{"compound": "Sr₄BiAsO", "space_group": "I4mm", "method": "r²SCAN+rVV10", "area-weighted mean surface energy from the Wulff construction [J m-2]": 0.70}
{"compound": "La₃NiIr₂", "space_group": "Cmcm", "method": "r²SCAN", "area-weighted mean surface energy from the Wulff construction [J m-2]": 0.89, "proportion of the equilibrium particle surface occupied by the dominant facet type [%]": 45.6, "degree of flatness of the equilibrium particle shape": 1.24, "elongation of the equilibrium crystal habit": 1.01, "degree of sphericity of the equilibrium crystal habit": 0.90, "nanoparticle formation energy (size 5 nm) [eV/atom]": -0.452}
{"compound": "LaRuGe", "space_group": "P4/nmm", "method": "r²SCAN", "area-weighted mean surface energy from the Wulff construction [J m-2]": 0.78, "proportion of the equilibrium particle surface occupied by the dominant facet type [%]": 51, "degree of flatness of the equilibrium particle shape": 2.62, "elongation of the equilibrium crystal habit": 1, "degree of sphericity of the equilibrium crystal habit": 0.80, "nanoparticle formation energy (size 5 nm) [eV/atom]": -0.580}
{"compound": "SrMg₆Zn₃", "space_group": "C2/m", "method": "r²SCAN+rVV10", "area-weighted mean surface energy from the Wulff construction [J m-2]": 0.927, "proportion of the equilibrium particle surface occupied by the dominant facet type [%]": 16, "degree of flatness of the equilibrium particle shape": 1.02, "elongation of the equilibrium crystal habit": 1.03, "degree of sphericity of the equilibrium crystal habit": 0.96, "nanoparticle formation energy (size 5 nm) [eV/atom]": 0.039}
{"compound": "Sc₅Se₈", "space_group": "C2/m", "method": "GGA-PBEsol", "area-weighted mean surface energy from the Wulff construction [J m-2]": 0.46, "proportion of the equilibrium particle surface occupied by the dominant facet type [%]": 25, "degree of flatness of the equilibrium particle shape": 1.12, "elongation of the equilibrium crystal habit": 1.06, "degree of sphericity of the equilibrium crystal habit": 0.93, "nanoparticle formation energy (size 5 nm) [eV/atom]": -1.506}
{"compound": "Mn₃Co₃Ga₂", "space_group": "R3m", "method": "r²SCAN", "area-weighted mean surface energy from the Wulff construction [J m-2]": 2.096, "degree of flatness of the equilibrium particle shape": 1, "elongation of the equilibrium crystal habit": 1, "degree of sphericity of the equilibrium crystal habit": 0.96, "nanoparticle formation energy (size 5 nm) [eV/atom]": -0.057}
{"compound": "GeSiO4", "space_group": "P3121", "method": "r²SCAN", "remark": "with most of the surface rearranged", "area-weighted mean surface energy from the Wulff construction [J m-2]": 1.017, "degree of flatness of the equilibrium particle shape": 1.1, "elongation of the equilibrium crystal habit": 1, "nanoparticle formation energy (size 5 nm) [eV/atom]": -2.255}
{"compound": "TiGe₂O₆", "space_group": "C2/c", "method": "r²SCAN+rVV10", "area-weighted mean surface energy from the Wulff construction [J m-2]": 0.87, "proportion of the equilibrium particle surface occupied by the dominant facet type [%]": 45, "degree of flatness of the equilibrium particle shape": 1.05, "elongation of the equilibrium crystal habit": 1.42, "degree of sphericity of the equilibrium crystal habit": 0.86, "nanoparticle formation energy (size 5 nm) [eV/atom]": -2.215}
{"compound": "CoPSe (cobalt phosphoselenide)", "space_group": "Pbca", "method": "GGA-PBEsol", "area-weighted mean surface energy from the Wulff construction [J m-2]": 1.13, "proportion of the equilibrium particle surface occupied by the dominant facet type [%]": 43, "degree of flatness of the equilibrium particle shape": 1.43, "elongation of the equilibrium crystal habit": 1.13, "degree of sphericity of the equilibrium crystal habit": 0.85, "nanoparticle formation energy (size 5 nm) [eV/atom]": -0.439}
{"compound": "HfGa", "space_group": "Pnma", "method": "r²SCAN", "area-weighted mean surface energy from the Wulff construction [J m-2]": 1.88, "proportion of the equilibrium particle surface occupied by the dominant facet type [%]": 30, "degree of flatness of the equilibrium particle shape": 1.06, "elongation of the equilibrium crystal habit": 1, "degree of sphericity of the equilibrium crystal habit": 0.93, "nanoparticle formation energy (size 5 nm) [eV/atom]": -0.325}
{"compound": "Hf₆Zr₃N", "space_group": "R-3m", "method": "r²SCAN+rVV10", "area-weighted mean surface energy from the Wulff construction [J m-2]": 2.18, "proportion of the equilibrium particle surface occupied by the dominant facet type [%]": 26, "degree of flatness of the equilibrium particle shape": 1, "elongation of the equilibrium crystal habit": 1.06, "degree of sphericity of the equilibrium crystal habit": 0.96, "nanoparticle formation energy (size 5 nm) [eV/atom]": -0.079}
{"compound": "Na2CuAl7", "space_group": "P4mm", "system": "face: (0 0 1)", "method": "r²SCAN+rVV10", "remark": "with most of the surface rearranged", "area-weighted mean surface energy from the Wulff construction [J m-2]": 1.03, "proportion of the equilibrium particle surface occupied by the dominant facet type [%]": 28, "degree of flatness of the equilibrium particle shape": 1, "elongation of the equilibrium crystal habit": 1.11, "degree of sphericity of the equilibrium crystal habit": 0.97, "nanoparticle formation energy (size 5 nm) [eV/atom]": 0.169}
{"compound": "Ca2Zn6Al", "space_group": "R-3m", "method": "r²SCAN+rVV10", "area-weighted mean surface energy from the Wulff construction [J m-2]": 1.13, "proportion of the equilibrium particle surface occupied by the dominant facet type [%]": 38, "degree of flatness of the equilibrium particle shape": 1, "elongation of the equilibrium crystal habit": 1.04, "degree of sphericity of the equilibrium crystal habit": 0.97, "nanoparticle formation energy (size 5 nm) [eV/atom]": -0.108}
{"compound": "Bi₅Se₅S₂", "space_group": "C2/m", "method": "r²SCAN", "area-weighted mean surface energy from the Wulff construction [J m-2]": 0.22, "proportion of the equilibrium particle surface occupied by the dominant facet type [%]": 34, "degree of flatness of the equilibrium particle shape": 1.43, "elongation of the equilibrium crystal habit": 1.02, "degree of sphericity of the equilibrium crystal habit": 0.87, "nanoparticle formation energy (size 5 nm) [eV/atom]": -0.302}
{"compound": "ordered Ta₀.₅Nb₀.₅O₂", "space_group": "C2/m", "method": "r²SCAN", "area-weighted mean surface energy from the Wulff construction [J m-2]": 1.11, "proportion of the equilibrium particle surface occupied by the dominant facet type [%]": 36, "degree of flatness of the equilibrium particle shape": 1.3, "elongation of the equilibrium crystal habit": 1.3, "degree of sphericity of the equilibrium crystal habit": 0.87, "nanoparticle formation energy (size 5 nm) [eV/atom]": -2.757}
{"compound": "Sc3Se", "space_group": "Pnma", "method": "r²SCAN+rVV10", "area-weighted mean surface energy from the Wulff construction [J m-2]": 1.31, "proportion of the equilibrium particle surface occupied by the dominant facet type [%]": 15, "degree of flatness of the equilibrium particle shape": 1.005, "elongation of the equilibrium crystal habit": 1.04, "degree of sphericity of the equilibrium crystal habit": 0.97, "nanoparticle formation energy (size 5 nm) [eV/atom]": -0.696}
{"compound": "TiNb₄Mo₃", "space_group": "R-3m", "method": "r²SCAN", "area-weighted mean surface energy from the Wulff construction [J m-2]": 2.62, "degree of flatness of the equilibrium particle shape": 1, "elongation of the equilibrium crystal habit": 1, "degree of sphericity of the equilibrium crystal habit": 0.96, "nanoparticle formation energy (size 5 nm) [eV/atom]": 0.245}
{"compound": "HfTaC", "space_group": "P3m1", "method": "r²SCAN", "area-weighted mean surface energy from the Wulff construction [J m-2]": 2.25, "proportion of the equilibrium particle surface occupied by the dominant facet type [%]": 69, "degree of flatness of the equilibrium particle shape": 1.055, "elongation of the equilibrium crystal habit": 1, "degree of sphericity of the equilibrium crystal habit": 0.88, "nanoparticle formation energy (size 5 nm) [eV/atom]": -0.390}
{"compound": "Zr₂Ni₇", "space_group": "C2/m", "method": "r²SCAN", "area-weighted mean surface energy from the Wulff construction [J m-2]": 2.387, "proportion of the equilibrium particle surface occupied by the dominant facet type [%]": 15, "degree of flatness of the equilibrium particle shape": 1, "elongation of the equilibrium crystal habit": 1.05, "degree of sphericity of the equilibrium crystal habit": 0.96, "nanoparticle formation energy (size 5 nm) [eV/atom]": -0.168}
{"compound": "LaYAu₃", "space_group": "P4/nmm", "method": "r²SCAN", "area-weighted mean surface energy from the Wulff construction [J m-2]": 0.97, "proportion of the equilibrium particle surface occupied by the dominant facet type [%]": 24, "degree of flatness of the equilibrium particle shape": 1, "elongation of the equilibrium crystal habit": 1.06, "degree of sphericity of the equilibrium crystal habit": 0.95, "nanoparticle formation energy (size 5 nm) [eV/atom]": -0.692}
{"compound": "TbTi₄N₆", "space_group": "C2/m", "method": "r²SCAN", "area-weighted mean surface energy from the Wulff construction [J m-2]": 1.20, "proportion of the equilibrium particle surface occupied by the dominant facet type [%]": 63, "degree of flatness of the equilibrium particle shape": 1.062, "elongation of the equilibrium crystal habit": 1.02, "degree of sphericity of the equilibrium crystal habit": 0.84, "nanoparticle formation energy (size 5 nm) [eV/atom]": -1.633}
{"compound": "Hg₂CdSe₃", "space_group": "Imm2", "method": "r²SCAN", "area-weighted mean surface energy from the Wulff construction [J m-2]": 0.24, "proportion of the equilibrium particle surface occupied by the dominant facet type [%]": 41, "degree of flatness of the equilibrium particle shape": 1.219, "elongation of the equilibrium crystal habit": 1.02, "degree of sphericity of the equilibrium crystal habit": 0.93, "nanoparticle formation energy (size 5 nm) [eV/atom]": -0.365}
{"compound": "RuNbO₄", "space_group": "Cmmm", "method": "r²SCAN", "area-weighted mean surface energy from the Wulff construction [J m-2]": 1.14, "proportion of the equilibrium particle surface occupied by the dominant facet type [%]": 27, "degree of flatness of the equilibrium particle shape": 1.29, "elongation of the equilibrium crystal habit": 1.01, "degree of sphericity of the equilibrium crystal habit": 0.92, "nanoparticle formation energy (size 5 nm) [eV/atom]": -1.930}
{"compound": "AgAsTeO6", "space_group": "P312", "method": "r²SCAN", "area-weighted mean surface energy from the Wulff construction [J m-2]": 0.66, "proportion of the equilibrium particle surface occupied by the dominant facet type [%]": 29, "degree of flatness of the equilibrium particle shape": 2.056, "elongation of the equilibrium crystal habit": 1, "degree of sphericity of the equilibrium crystal habit": 0.87, "nanoparticle formation energy (size 5 nm) [eV/atom]": -0.916}
{"compound": "CaCuAs₂O₇", "space_group": "P2₁/c", "method": "r²SCAN", "area-weighted mean surface energy from the Wulff construction [J m-2]": 0.662, "proportion of the equilibrium particle surface occupied by the dominant facet type [%]": 33, "degree of flatness of the equilibrium particle shape": 1.25, "elongation of the equilibrium crystal habit": 1.11, "nanoparticle formation energy (size 5 nm) [eV/atom]": -1.626}
{"compound": "La₂GaGe₂", "space_group": "Immm", "method": "r²SCAN+rVV10", "area-weighted mean surface energy from the Wulff construction [J m-2]": 0.96, "proportion of the equilibrium particle surface occupied by the dominant facet type [%]": 29, "degree of flatness of the equilibrium particle shape": 1.205, "elongation of the equilibrium crystal habit": 1.15, "degree of sphericity of the equilibrium crystal habit": 0.94, "nanoparticle formation energy (size 5 nm) [eV/atom]": -0.611}
{"compound": "Ba₂MnO₄", "space_group": "Pnma", "method": "r²SCAN", "area-weighted mean surface energy from the Wulff construction [J m-2]": 0.65, "proportion of the equilibrium particle surface occupied by the dominant facet type [%]": 22, "degree of flatness of the equilibrium particle shape": 1.137, "elongation of the equilibrium crystal habit": 1.09, "degree of sphericity of the equilibrium crystal habit": 0.93, "nanoparticle formation energy (size 5 nm) [eV/atom]": -2.521}
{"compound": "Sc₃Hf₂Si₄", "space_group": "Pnma", "method": "r²SCAN", "area-weighted mean surface energy from the Wulff construction [J m-2]": 1.64, "proportion of the equilibrium particle surface occupied by the dominant facet type [%]": 20, "degree of flatness of the equilibrium particle shape": 1.021, "elongation of the equilibrium crystal habit": 1.05, "degree of sphericity of the equilibrium crystal habit": 0.96, "nanoparticle formation energy (size 5 nm) [eV/atom]": -0.577}
{"compound": "half-Heusler lanthanum platinum bismuthide", "method": "GGA-PBEsol", "area-weighted mean surface energy from the Wulff construction [J m-2]": 0.959, "degree of flatness of the equilibrium particle shape": 1, "elongation of the equilibrium crystal habit": 1, "degree of sphericity of the equilibrium crystal habit": 0.94, "nanoparticle formation energy (size 5 nm) [eV/atom]": -0.820}
{"compound": "PtTe5", "space_group": "P-3m1", "method": "r²SCAN+rVV10", "remark": "with most of the surface rearranged", "area-weighted mean surface energy from the Wulff construction [J m-2]": 0.314, "proportion of the equilibrium particle surface occupied by the dominant facet type [%]": 60, "degree of flatness of the equilibrium particle shape": 1.93, "elongation of the equilibrium crystal habit": 1, "nanoparticle formation energy (size 5 nm) [eV/atom]": -0.073}
{"compound": "GaRuO₄", "space_group": "Cmmm", "method": "r²SCAN", "area-weighted mean surface energy from the Wulff construction [J m-2]": 0.852, "proportion of the equilibrium particle surface occupied by the dominant facet type [%]": 59, "degree of flatness of the equilibrium particle shape": 2.94, "elongation of the equilibrium crystal habit": 1.13}
{"compound": "Mg2Pd3Au", "space_group": "P21/m", "method": "r²SCAN+rVV10", "area-weighted mean surface energy from the Wulff construction [J m-2]": 1.541, "proportion of the equilibrium particle surface occupied by the dominant facet type [%]": 27, "degree of flatness of the equilibrium particle shape": 1.01, "elongation of the equilibrium crystal habit": 1.01, "degree of sphericity of the equilibrium crystal habit": 0.94, "nanoparticle formation energy (size 5 nm) [eV/atom]": -0.390}